Simulation summary

amorphous HfO2 with 6.7 OH per nm², MoO2Cl2 adsorbed on a full inhibitor layer of butylphosphonic acid (bound by BuPO3H2 + OH* → PC4H10O3* + H2O; 3.3 per nm²), less one molecule per cell,, 1.19 nm² cell, gas at 10 Pa by transition-state theory on HSE06-D3(BJ)//r²SCAN+rVV10 (remark: not checked against measurements; one patch of a glass that a learned potential made; with estimated vibrations) => log10 of the equilibrium fractional coverage by the intact molecule, ignoring reactions (400 °C) -5.0